- HfTaZr2Ge2 in P4mm, no. 99: PBEsol V/N 18.4 Å3/atom
- TaZrTi2O8 in P422, no. 89: vdW-DF-C09 density of states within about 0.4 eV of the Fermi energy 0.412 states/eV per atom, degree of spin polarisation around E_F 57.84 %, highest spin moment of any atom 0.378 Bohr magnetons
- cubic CaSiO3 perovskite in Pm-3m: LDA reciprocal of the direction-averaged inverse hole effective mass 0.861 m_e
- V8CrTa in C2/m, no. 12: PBEsol softest optical mode frequency at q = 0 (negative if unstable) 104.0 1/cm